Task: estimate the scalar-relativistic PBE0 result for a single gas-phase pair of neutral O and Tc atoms (lowest electronic state found, head-on collision, vs. center-of-mass energy) (remark: not checked against measurements).
Answer: distance of closest approach (at 1 eV) 1.285 Å, distance of closest approach (at 3 eV) 1.245 Å, distance of closest approach (at 10 eV) 1.151 Å, distance of closest approach (at 30 eV) 1.010 Å, distance of closest approach (at 100 eV) 0.819 Å and distance of closest approach (at 300 eV) 0.641 Å

Q: What does scalar-relativistic LDA give for an isolated pair of neutral Ga and Nb atoms (lowest electronic state found, head-on collision, by centre-of-mass energy) (remark: not checked against measurements)?
A: The distance of closest approach (at 1 eV) is 1.865 Å, the distance of closest approach (at 3 eV) is 1.759 Å, the distance of closest approach (at 10 eV) is 1.571 Å, the distance of closest approach (at 30 eV) is 1.343 Å, the distance of closest approach (at 100 eV) is 1.072 Å and the distance of closest approach (at 300 eV) is 0.831 Å.

Task: estimate the scalar-relativistic LDA result for an isolated pair of neutral Cu and Nb atoms (lowest electronic state found, head-on collision, by centre-of-mass energy) (remark: not checked against measurements).
Answer: distance of closest approach (at 1 eV) 1.731 Å, distance of closest approach (at 3 eV) 1.642 Å, distance of closest approach (at 10 eV) 1.471 Å, distance of closest approach (at 30 eV) 1.268 Å, distance of closest approach (at 100 eV) 1.025 Å and distance of closest approach (at 300 eV) 0.807 Å

Q: What does scalar-relativistic CCSD(T) give for a single gas-phase pair of neutral N and Pt atoms (lowest electronic state found, head-on collision, vs. center-of-mass energy) (remark: not checked against measurements)?
A: The distance of closest approach (at 300 eV) is 0.671 Å, the distance of closest approach (at 1000 eV) is 0.4706 Å and the distance of closest approach (at 3000 eV) is 0.3166 Å.

Task: estimate the scalar-relativistic r²SCAN result for a single gas-phase pair of neutral S and Sb atoms (lowest electronic state found, head-on collision, vs. center-of-mass energy) (remark: not checked against measurements).
Answer: distance of closest approach (at 1 eV) 1.765 Å, distance of closest approach (at 3 eV) 1.704 Å, distance of closest approach (at 10 eV) 1.566 Å, distance of closest approach (at 30 eV) 1.364 Å, distance of closest approach (at 100 eV) 1.074 Å and distance of closest approach (at 300 eV) 0.816 Å

Q: What does scalar-relativistic Hartree-Fock give for a single gas-phase pair of neutral P and Cd atoms (lowest electronic state found, head-on collision, vs. center-of-mass energy) (remark: not checked against measurements)?
A: The distance of closest approach (at 1000 eV) is 0.552 Å and the distance of closest approach (at 3000 eV) is 0.3752 Å.

Task: estimate the scalar-relativistic MP2 result for a single gas-phase pair of neutral Co and I atoms (lowest electronic state found, head-on collision, vs. center-of-mass energy) (remark: not checked against measurements).
Answer: distance of closest approach (at 1 eV) 1.801 Å, distance of closest approach (at 3 eV) 1.726 Å, distance of closest approach (at 10 eV) 1.571 Å, distance of closest approach (at 30 eV) 1.360 Å and distance of closest approach (at 100 eV) 1.091 Å

Q: What does scalar-relativistic ωB97M-V give for an isolated pair of neutral Sc and Ir atoms (lowest electronic state found, head-on collision, by centre-of-mass energy) (remark: not checked against measurements)?
A: The distance of closest approach (at 300 eV) is 0.846 Å, the distance of closest approach (at 1000 eV) is 0.628 Å and the distance of closest approach (at 3000 eV) is 0.4473 Å.

Task: estimate the scalar-relativistic CCSD(T) result for a single gas-phase pair of neutral Rh and Sb atoms (lowest electronic state found, head-on collision, vs. center-of-mass energy) (remark: not checked against measurements).
Answer: distance of closest approach (at 1 eV) 1.890 Å, distance of closest approach (at 3 eV) 1.820 Å, distance of closest approach (at 10 eV) 1.671 Å, distance of closest approach (at 30 eV) 1.477 Å and distance of closest approach (at 100 eV) 1.220 Å

Task: estimate the scalar-relativistic r²SCAN result for a single gas-phase pair of neutral V and Zr atoms (lowest electronic state found, head-on collision, vs. center-of-mass energy) (remark: not checked against measurements).
Answer: distance of closest approach (at 1000 eV) 0.577 Å and distance of closest approach (at 3000 eV) 0.3976 Å

Q: What does scalar-relativistic CCSD(T) give for an isolated pair of neutral Mn and Te atoms (lowest electronic state found, head-on collision, by centre-of-mass energy) (remark: not checked against measurements)?
A: The distance of closest approach (at 1 eV) is 1.932 Å, the distance of closest approach (at 3 eV) is 1.834 Å, the distance of closest approach (at 10 eV) is 1.644 Å, the distance of closest approach (at 100 eV) is 1.122 Å, the distance of closest approach (at 300 eV) is 0.866 Å and the distance of closest approach (at 1000 eV) is 0.617 Å.

Task: estimate the scalar-relativistic CCSD(T) result for an isolated pair of neutral Ca and W atoms (lowest electronic state found, head-on collision, by centre-of-mass energy) (remark: not checked against measurements; lacks spin-orbit coupling, which matters here).
Answer: distance of closest approach (at 1 eV) 2.212 Å, distance of closest approach (at 10 eV) 1.602 Å, distance of closest approach (at 30 eV) 1.358 Å and distance of closest approach (at 100 eV) 1.077 Å

Task: estimate the scalar-relativistic Hartree-Fock result for a single gas-phase pair of neutral Br and Rh atoms (lowest electronic state found, head-on collision, vs. center-of-mass energy) (remark: not checked against measurements).
Answer: distance of closest approach (at 1 eV) 1.940 Å, distance of closest approach (at 3 eV) 1.835 Å, distance of closest approach (at 10 eV) 1.631 Å, distance of closest approach (at 30 eV) 1.396 Å, distance of closest approach (at 100 eV) 1.130 Å and distance of closest approach (at 300 eV) 0.896 Å

Q: What does scalar-relativistic LDA give for a single gas-phase pair of neutral Te and Pt atoms (lowest electronic state found, head-on collision, vs. center-of-mass energy) (remark: not checked against measurements)?
A: The distance of closest approach (at 300 eV) is 1.015 Å, the distance of closest approach (at 1000 eV) is 0.763 Å and the distance of closest approach (at 3000 eV) is 0.563 Å.

Q: What does scalar-relativistic MP2 give for an isolated pair of neutral Kr and Pt atoms (lowest electronic state found, head-on collision, by centre-of-mass energy) (remark: not checked against measurements)?
A: The distance of closest approach (at 300 eV) is 0.945 Å, the distance of closest approach (at 1000 eV) is 0.701 Å and the distance of closest approach (at 3000 eV) is 0.514 Å.

Q: What does scalar-relativistic LDA give for an isolated pair of neutral Li and Ge atoms (lowest electronic state found, head-on collision, by centre-of-mass energy) (remark: not checked against measurements)?
A: The distance of closest approach (at 1 eV) is 1.606 Å, the distance of closest approach (at 3 eV) is 1.465 Å, the distance of closest approach (at 10 eV) is 1.172 Å, the distance of closest approach (at 30 eV) is 0.900 Å, the distance of closest approach (at 100 eV) is 0.650 Å and the distance of closest approach (at 300 eV) is 0.4485 Å.